Ru(PhEt) adsorbed on Ru(0001), PhEt: ethylbenzene by RPBE//rev-vdW-DF2 (remark: the same calculation in rev-vdW-DF2 missed its lab check) -> formation energy with Ru(s), CH<sub>4</sub>(g) and H<sub>2</sub>(g) as reference states 8.86 eV
interstitial H near the interface of SiO2 on the polar faces of 4H-SiC (model 3), 5.0 Å into the 4H-SiC from interface 1, the Si face, (0001), of 4H-SiC against SiO2, bonded to 1 C + 1 Si at charge +1, bonded to 4 Si at charge -1, Fermi level at the VBM of 4H-SiC, against H2 molecules by HSE (remark: one site in one model; not checked against measurements) -> formation energy of the +1 charge state 0.45 eV, formation energy of the 0 charge state 3.01 eV
adsorbed Pt(PF<sub>3</sub>)<sub>3</sub> on the Si-terminated (011) facet of PtSi (axes chosen so that b < a < c) by RPBE//rev-vdW-DF2 (remark: the same calculation in rev-vdW-DF2 missed its lab check) -> formation energy referenced to solid Pt and gas-phase HF, PH<sub>3</sub> and H<sub>2</sub> -4.39 eV
Ir(CH<sub>2</sub>CHCH<sub>2</sub>)(CO)* on Ir(111) by RPBE//rev-vdW-DF2 (remark: the same calculation in rev-vdW-DF2 missed its lab check) -> formation energy referenced to solid Ir and gas-phase CH<sub>4</sub>, H<sub>2</sub>O and H<sub>2</sub> 4.77 eV
SiCl* on W(110) by r2SCAN+rVV10//rev-vdW-DF2 (remark: the same calculation in rev-vdW-DF2 missed its lab check; some starts fell apart, so it may be short-lived) -> ΔE<sub>form</sub> with SiH<sub>4</sub>, HCl and H<sub>2</sub> gases as the energy reference -2.82 eV
CH<sub>2</sub>CC adsorbate on the Al/Ni-terminated NiAl(110) facet by r2SCAN+rVV10//rev-vdW-DF2 (remark: the same calculation in rev-vdW-DF2 missed its lab check) -> formation energy (reference species: CH<sub>4</sub>(g), H<sub>2</sub>(g)) 4.67 eV
BNB* on Mo(321) by rev-vdW-DF2 (remark: this method missed its lab check) -> ΔE<sub>form</sub> with BH<sub>3</sub>, NH<sub>3</sub> and H<sub>2</sub> gases as the energy reference -3.59 eV
cyclo[CCHCHCHCHCH] adsorbate on the Si-terminated (110) surface of Mo<sub>3</sub>Si by RPBE//rev-vdW-DF2 (remark: the same calculation in rev-vdW-DF2 missed its lab check) -> formation energy (reference species: CH<sub>4</sub>(g), H<sub>2</sub>(g)) 7.94 eV
an O vacancy near the interface of HfO2/SiO2 on Si(001), 3.5 Å into the amorphous HfO2 from interface 2, the first interface of SiO2 with HfO2, at a site bonded to 3 Hf, Fermi level at the VBM of Si, against O2 molecules by HISS (remark: one site in one model; a nearby site is lower; a lower state of another sort isn't counted; not checked against measurements) -> formation energy of the +1 charge state 5.81 eV
CH<sub>3</sub>CH(O)CH<sub>2</sub>NC on Ni-terminated δ-Ni<sub>2</sub>Si(100), indexed with b < a < c by r2SCAN+rVV10//rev-vdW-DF2 (remark: the same calculation in rev-vdW-DF2 missed its lab check) -> reaction energy of formation from gaseous CH<sub>4</sub>, NH<sub>3</sub>, H<sub>2</sub>O and H<sub>2</sub> 4.18 eV
cyclo[C(CHC)CHCHCHCH] adsorbed on Co(0001) by rev-vdW-DF2 (remark: this method missed its lab check) -> formation energy (reference species: CH<sub>4</sub>(g), H<sub>2</sub>(g)) 6.88 eV
substitutional N on the O site in amorphous In-Zn-O (In:Zn = 1:5), relative to half a molecule each of N<sub>2</sub> and O<sub>2</sub>, electron chemical potential at the CBM, O site with original nearest neighbours Zn at 1.98, 2.01 Å and In at 2.16, 2.23 Å by HSE06 (relaxed in HSE06) (remark: a learned potential made the glass; not checked against measurements, and a related check on crystals missed; one site in one model) -> energy required to form the defect in charge state +1 5.42 eV, energy required to form the defect in charge state 0 4.73 eV, energy required to form the defect in charge state -1 3.96 eV
cyclo[C(CHCH)CCCHCH] adsorbate on the Si-terminated (111) surface of NiSi<sub>2</sub> by rev-vdW-DF2 (remark: this method missed its lab check) -> formation energy (reference species: CH<sub>4</sub>(g), H<sub>2</sub>(g)) 8.67 eV
single N-for-O substitution in an amorphous oxide with cation composition In:Ga:Zn = 2:1:2, relative to half a molecule each of N<sub>2</sub> and O<sub>2</sub>, electron chemical potential at the CBM, O site with original nearest neighbours Zn at 1.93, 1.93 Å and In at 2.16, 2.22 Å by HSE (remark: a learned potential made the glass; not checked against measurements, and a related check on crystals missed; a single hole may be bound too weakly; one site in one model) -> energy required to form the defect in charge state 0 4.98 eV
an O vacancy near the interface of Al2O3 on Al0.25Ga0.75N(0001), 1.7 Å into the amorphous Al2O3 from interface 2, the N face, (000-1), of Al0.25Ga0.75N against Al2O3, at a site bonded to 3 Al, Fermi level at the VBM of Al0.25Ga0.75N, against O2 molecules by HSE (remark: one site in one model; not checked against measurements) -> formation energy of the +1 charge state 4.14 eV
interstitial Cl in a-InGaZnO<sub>4</sub> at a reduced density of 5.53 g/cm³, E<sub>F</sub> = E<sub>CBM</sub>, with respect to ½Cl<sub>2</sub>, site geometry at charge -1: chloride ion, d(Cl–Zn) = 2.28 and 2.63 Å by HSE06 (relaxed in HSE06) (remark: a learned potential made the glass; not checked against measurements; one site in one model) -> energy required to form the defect in charge state -1 -0.94 eV
C2 adsorbed on the (010) surface of NiSi with mixed Ni/Si termination (lattice parameters b < a < c) by r2SCAN+rVV10//rev-vdW-DF2 (remark: the same calculation in rev-vdW-DF2 missed its lab check; the surface itself rearranges) -> formation energy (reference species: CH<sub>4</sub>(g), H<sub>2</sub>(g)) 3.81 eV
one added water molecule (whole or as two hydroxyls) in amorphous In-Zn oxide (In:Zn = 1:1), at a site beside a void where it rests at charge 0 as two hydroxyls, with O bonded to Zn at 1.96 Å, In at 2.11 Å, and O bonded to In at 2.22 Å, In at 2.23 Å, In at 2.55 Å, Fermi level at the conduction band minimum, against water vapour by r²SCAN (remark: a learned potential made the glass; not checked against measurements, and a related check on crystals missed; without dispersion; one site in one model) -> energy required to form the defect in charge state 0 -1.18 eV
single F-for-O substitution in an amorphous oxide with cation composition In:Ga:Zn = 2:1:1, E<sub>F</sub> = E<sub>C</sub>, relative to ½F<sub>2</sub> and ½O<sub>2</sub>, O site with neighbors Ga (1.86 Å), Ga (1.88 Å), Zn (2.10 Å) and In (2.14 Å) in the pristine host by HSE06 (relaxed in HSE06) (remark: a learned potential made the glass; not checked against measurements; one site in one model) -> energy required to form the defect in charge state +1 -0.04 eV
N vacancy near the interface of SiO<sub>2</sub> on polar GaN surfaces, 1.3 Å into the GaN from interface 1, the Ga face, (0001), of GaN against SiO2, at a site bonded to 4 Ga, Fermi level at the VBM of GaN, against N2 molecules by HISS (remark: one site in one model; not checked against measurements) -> formation energy of the -2 charge state 11.80 eV, formation energy of the -3 charge state 16.40 eV
Ti(CH3CH(CH3)OH)(CH3CH(CH3)O)2(NH2) adsorbed on N/Ti-terminated TiN(100) by r2SCAN+rVV10//rev-vdW-DF2 (remark: the same calculation in rev-vdW-DF2 missed its lab check) -> reaction energy of formation from solid titanium and the gases CH<sub>4</sub>, H<sub>2</sub>O, NH<sub>3</sub> and H<sub>2</sub> 0.39 eV
CH<sub>3</sub>CH<sub>2</sub>CH adsorbate on the Al/Sc-terminated Al<sub>3</sub>Sc(111) facet by optB88-vdW//rev-vdW-DF2 (remark: the same calculation in rev-vdW-DF2 missed its lab check) -> formation energy (reference species: CH<sub>4</sub>(g), H<sub>2</sub>(g)) 1.51 eV
single Cl-for-O substitution in an amorphous oxide with cation composition In:Ga:Zn = 10:1:1, threefold O site in the pristine host with Ga at 1.84 Å and In at 2.04 and 2.14 Å, E<sub>F</sub> = E<sub>C</sub>, ½Cl<sub>2</sub> and ½O<sub>2</sub> as references by r²SCAN (remark: a learned potential made the glass; not checked against measurements; one site in one model; includes a lasting rearrangement of the glass) -> energy required to form the defect in charge state +1 1.02 eV
cyclo[CH(SiH<sub>2</sub>)CHCHCHCH] adsorbed on the mixed Ru/Si-terminated (110) surface of CsCl-type RuSi by optB88-vdW//rev-vdW-DF2 (remark: the same calculation in rev-vdW-DF2 missed its lab check) -> ΔE<sub>form</sub> with SiH<sub>4</sub>, CH<sub>4</sub> and H<sub>2</sub> gases as the energy reference 3.97 eV
interstitial O in amorphous In-Ga-Zn oxide (In:Ga:Zn = 1:2:1), at a site where it rests at charge 0 as a peroxide ion, with O bonded to Zn at 2.00 Å, Zn at 2.03 Å, Zn at 2.14 Å, and O bonded to Ga at 2.03 Å, Fermi level at the conduction band minimum, against ½O2 by r²SCAN (remark: a learned potential made the glass; not checked against measurements, and a related check on crystals missed; one site in one model) -> energy required to form the defect in charge state 0 0.71 eV, energy required to form the defect in charge state -2 -0.95 eV
single Cl-for-O substitution in an amorphous oxide with cation composition In:Ga:Zn = 4:2:3, relative to half a molecule each of Cl<sub>2</sub> and O<sub>2</sub>, electron chemical potential at the CBM, O site with original nearest neighbours Ga at 1.89, 1.92 Å and In at 2.29, 2.30 Å by HSE (remark: a learned potential made the glass; not checked against measurements; one site in one model) -> energy required to form the defect in charge state +1 2.34 eV
SiHI adsorbate on the Si/Ti-terminated Ti<sub>5</sub>Si<sub>3</sub>(0001) facet by RPBE//rev-vdW-DF2 (remark: the same calculation in rev-vdW-DF2 missed its lab check; its magnetic state may differ from rev-vdW-DF2's; the program warned about an electronic state) -> ΔE<sub>form</sub> with SiH<sub>4</sub>, HI and H<sub>2</sub> gases as the energy reference -1.92 eV
CH<sub>3</sub>C(CH<sub>2</sub>)(CH<sub>3</sub>)N adspecies on the Al termination of Al<sub>3</sub>Ta(110) by r2SCAN+rVV10//rev-vdW-DF2 (remark: the same calculation in rev-vdW-DF2 missed its lab check) -> ΔE<sub>form</sub> with CH<sub>4</sub>, NH<sub>3</sub> and H<sub>2</sub> gases as the energy reference 2.88 eV
F on O's site in amorphous In-Zn oxide (In:Zn = 1:3), at an O site originally bonded to Zn at 1.93 Å, Zn at 2.02 Å, Zn at 2.03 Å, In at 2.11 Å, Fermi level at the conduction band minimum, against ½F2 and ½O2 by DD-PBE0 (remark: a learned potential made the glass; not checked against measurements; one site in one model) -> energy required to form the defect in charge state +1 -0.41 eV, energy required to form the defect in charge state -1 0.56 eV
Cl on O's site in amorphous In-Ga-Zn oxide (In:Ga:Zn = 3:2:1), at an O site originally bonded to Ga at 1.86 Å, Ga at 1.95 Å, In at 2.15 Å, Fermi level at the conduction band minimum, against ½Cl2 and ½O2 by DD-PBE0 (remark: a learned potential made the glass; not checked against measurements; one site in one model; includes a lasting rearrangement of the glass) -> energy required to form the defect in charge state +1 1.41 eV, energy required to form the defect in charge state -1 3.08 eV
CH* on Cu(111) by optB88-vdW//rev-vdW-DF2 (remark: the same calculation in rev-vdW-DF2 missed its lab check) -> formation energy (reference species: CH<sub>4</sub>(g), H<sub>2</sub>(g)) 2.45 eV
F at an interstitial site in amorphous In-Ga-Zn oxide (In:Ga:Zn = 1:3:6 at. ratio), fluoride site in the -1 state, F bound to 2 Ga (1.91, 2.02 Å), E<sub>F</sub> at the CB edge, ref. ½F<sub>2</sub> by HSE06 (relaxed in HSE06) (remark: a learned potential made the glass; not checked against measurements; one site in one model) -> energy required to form the defect in charge state -1 -3.42 eV